Computed values

Formula  Symmetry  Case  Method  Remark  Result
BiGa2FeO6  R3  -  DFT-PBEsol  not the ground state  hole mass (harmonic mean over directions) 2.343 m_e; shear modulus (Hill average) 64.46 GPa; Young's modulus (Hill average) 171.0 GPa; elastic constant C11 290.2 GPa; elastic constant C12 151.8 GPa; elastic constant C13 99.31 GPa
monoclinic SnTi2Zn2O8  C2/m  -  DFT-PBEsol  doubtful  hole mass (harmonic mean over directions) 1.679 m_e
triclinic C10H18Br2N4S2Sn  P-1  under uniaxial strain of +1.2% in the [010] direction  r2SCAN+rVV10  doubtful: the cells may differ in a second way, such as a distortion that only some of them made, so their differences needn't come from the stated change  hole mass (harmonic mean over directions) 3.776 m_e
orthorhombic ZnHg2MgTe4  Pmm2  under uniaxial strain of -3% in the [001] direction  DFT-PBEsol  -  hole mass (harmonic mean over directions) 0.093 m_e; energy relative to the unstrained cell 2.221 meV/atom; uniaxial stress, positive in tension -0.693 GPa
tetragonal CdRbCl2Br  P4/mmm  -  DFT (LDA)  -  hole mass (harmonic mean over directions) 0.524 m_e
triclinic GaIn2BNP3  P1  biaxial ε_∥ = +2%, (010) plane  DFT-r2SCAN  -  hole mass (harmonic mean over directions) 0.168 m_e; energy relative to the unstrained cell 8.513 meV/atom; mean in-plane stress, positive in tension 3.883 GPa
cubic silver tetracyanoborate  P-43m  at a pressure of 3 GPa  DFT-PBEsol  doubtful  hole mass (harmonic mean over directions) 3.296 m_e
monoclinic As2TeSeBr2  Pm  -  r2SCAN+D3(BJ)  -  hole mass (harmonic mean over directions) 1.116 m_e
orthorhombic C5H12Cl2N2Pd  P2_12_12_1  at a pressure of 1.5 GPa  rVV10  doubtful  hole mass (harmonic mean over directions) 3.934 m_e
NaAlSiS4  I-4  on the lattice of AgAlSiS4  DFT-HSE06  doubtful  hole mass (harmonic mean over directions) 2.419 m_e
monoclinic C8H6Se2  P2_1/c  lattice parameters set to C8H6S2 values  r2SCAN+D3(BJ)  -  hole mass (harmonic mean over directions) 2.578 m_e
C4H5N2O3P  P21/c  at 3 GPa  DFT (LDA)  doubtful  hole mass (harmonic mean over directions) 2.542 m_e
α-TeO2  P41212  +3% biaxial strain in the (001) plane, other dimensions held  LAK  -  hole mass (harmonic mean over directions) 3.086 m_e; median energy of the optical transitions 6.630 eV; energy relative to the unstrained cell 6.485 meV/atom; mean in-plane stress, positive in tension 2.446 GPa
rhombohedral Al3NO7  R3m  -  rSCAN  doubtful  hole mass (harmonic mean over directions) 3.327 m_e
cubic CaNaAs  F-43m  lattice parameters set to NaCaP values  DFT-PBEsol  doubtful  hole mass (harmonic mean over directions) 2.944 m_e
trigonal AgScSe2  P-3m1  -  DFT-r2SCAN  -  hole mass (harmonic mean over directions) 0.297 m_e
orthorhombic Al2MgSe4  Ama2  -  DFT-r2SCAN  -  hole mass (harmonic mean over directions) 0.851 m_e; energy relative to the I-4 order 38.56 meV/atom
9R perovskite barium metasilicate  -  (0001) plane strained biaxially by +1.5%, remaining dimensions unchanged  SCAN  -  hole mass (harmonic mean over directions) 1.867 m_e
calcite-type ytterbium borate  -  -  DFT-PBEsol  4f levels left out  hole mass (harmonic mean over directions) 1.411 m_e; median energy of the optical transitions 10.79 eV
triclinic CH7F5N6O2S  P-1  at a pressure of 3 GPa  HSE06+D3(BJ)  doubtful  hole mass (harmonic mean over directions) 7.677 m_e
trigonal Zn2PbS3  P3m1  -  DFT-r2SCAN  -  hole mass (harmonic mean over directions) 0.597 m_e
rhombohedral Mg5SSeTe3  R3m  -  DFT-PBEsol  -  hole mass (harmonic mean over directions) 0.455 m_e
monoclinic NbLu2LiO6  P2_1/c  (010) plane strained biaxially by +1.6%, remaining dimensions unchanged  r2SCAN+SOC  doubtful  hole mass (harmonic mean over directions) 2.767 m_e
KLiNb2S6  R3  +3% biaxial strain in the (10-10) plane, other dimensions held  DFT-r2SCAN  doubtful  hole mass (harmonic mean over directions) 0.871 m_e